According to PBEsol, the (101̄1) surface of rhombohedral HfRb₂Cl₆ in R3̄, No. 148 (slab thickness = 11.6 Å) has an IP of 6.91 eV.
At the r2SCAN level, the (001) surface of LiBeN in P21/c (7.1 Å film) shows an IP of 4.95 eV.
According to PBEsol, the (100) surface of CdHg4Se3Te2 in Imm2 (4.5 Å film) has an IP of 5.19 eV.
According to r2SCAN, the (110) surface of triclinic CrSr₂BaF₈ in P1̄, No. 2 (slab thickness = 10.6 Å) has an IP of 4.72 eV.
At the r2SCAN level, the (100) surface of tetragonal ZnAgPS₄ in I4̄, No. 82 (slab thickness = 14.2 Å) shows an IP of 6.29 eV.
According to AM05, the (010) surface of orthorhombic Hg₃CdMgTe₅ in Imm2, No. 44 (slab thickness = 4.6 Å) has an IP of 5.19 eV.
At the PBEsol level, the (001) surface of monoclinic ZnRbI₃ in C2/m, No. 12 (slab thickness = 11.7 Å) shows an IP of 5.76 eV.
At the TM level, the (112̄0) surface of rhombohedral NaN₃ in R3̄m, No. 166 (slab thickness = 10.9 Å) shows an IP of 5.31 eV.
At the HSE06 level, the (112̄0) surface of rhombohedral ScKSe₂ in R3̄m, No. 166 (slab thickness = 7.9 Å) shows an IP of 5.14 eV.
At the LDA level, a sheet of Ge2Sb2Se5 in P-3m1 (2 layers) shows an IP of 5.24 eV.
According to HSE03, an atomically thin sheet of rhombohedral BiSbTe₃ in R3m, No. 160 (2-layer) (remark: doubtful) has an IP of 5.17 eV.
According to PBEsol, the (112̄0) surface of rhombohedral Zn₃Hg₂SeTe₄ in R3m, No. 160 (slab thickness = 6.5 Å) has an IP of 5.18 eV.
According to r2SCAN, a slab cut parallel to the (110) plane of TlFrCl₃ (ca. 8 Å thick, outermost chlorine exchanged for bromine) has an IP of 6.64 eV.
At the HISS+SOC level, the (100) surface of tetragonal BiCa₄Te₂Br in I4/mmm, No. 139 (slab thickness = 15.7 Å) shows an IP of 4.07 eV.
According to r2SCAN, a slab cut parallel to the (010) plane of IrAsTe (ca. 12 Å thick, outermost tellurium exchanged for sulfur) has an IP of 5.67 eV.
According to vdW-DF-C09, a neutral Se vacancy (site 1 of 4) in a sheet of Sn3GeS4Se4 (36-atom cell) has an IP of 5.77 eV.